Calculated properties

[r2SCAN] V2RhIr (#38): EFG Vzz (V) = -3.73 ×10²¹ V/m², V quadrupolar asymmetry parameter ηQ = 0.35, absolute value of the nuclear quadrupole coupling constant of vanadium = 4.68 MHz, highest V NQR frequency = 0.991 MHz, EFG Vzz (Rh) = -1.57 ×10²¹ V/m², Rh quadrupolar asymmetry parameter ηQ = 0.63
[r2SCAN+rVV10] K2Tl2Se2S (#12): EFG Vzz (K) = 2.52 ×10²¹ V/m², K quadrupolar asymmetry parameter ηQ = 0.12, absolute value of the nuclear quadrupole coupling constant of potassium = 3.67 MHz, highest K NQR frequency = 1.84 MHz, EFG Vzz (Tl) = -21.1 ×10²¹ V/m², Tl quadrupolar asymmetry parameter ηQ = 0.83
[r2SCAN] BaSrY4O8 (#26): EFG Vzz (Ba) = -10.0 ×10²¹ V/m², Ba quadrupolar asymmetry parameter ηQ = 0.54, absolute value of the nuclear quadrupole coupling constant of barium = 57.1 MHz, highest Ba NQR frequency = 29.9 MHz, EFG Vzz (Sr) = 2.67 ×10²¹ V/m², Sr quadrupolar asymmetry parameter ηQ = 0.56
[r2SCAN+rVV10] CsY(SeO3)Cl2 (#14): EFG Vzz (Se) = -35.5 ×10²¹ V/m², Se quadrupolar asymmetry parameter ηQ = 0.15
[r2SCAN] La3Pt4Al2 (#12): EFG Vzz (Al) = 1.43 ×10²¹ V/m², Al quadrupolar asymmetry parameter ηQ = 0.81, absolute value of the nuclear quadrupole coupling constant of aluminum = 5.08 MHz, highest Al NQR frequency = 1.39 MHz
[r2SCAN+U+rVV10] Mn2VO9 (#4): EFG Vzz (V) = -3.13 ×10²¹ V/m², V quadrupolar asymmetry parameter ηQ = 0.77, absolute value of the nuclear quadrupole coupling constant of vanadium = 3.94 MHz, highest V NQR frequency = 0.791 MHz
[r2SCAN+rVV10] C24H20AlCl4P (#82): EFG Vzz (Cl) = 11.2 ×10²¹ V/m², Cl quadrupolar asymmetry parameter ηQ = 0.03, absolute value of the nuclear quadrupole coupling constant of chlorine = 22.2 MHz, highest Cl NQR frequency = 11.1 MHz
[r2SCAN+rVV10] Cs3Sc3PaSe8 (#166): EFG Vzz (Cs) = -14.4 ×10²¹ V/m², Cs quadrupolar asymmetry parameter ηQ = 0.61, absolute value of the nuclear quadrupole coupling constant of cesium = 1.19 MHz, highest Cs NQR frequency = 0.246 MHz, EFG Vzz (Sc) = -0.34 ×10²¹ V/m², Sc quadrupolar asymmetry parameter ηQ = 0.46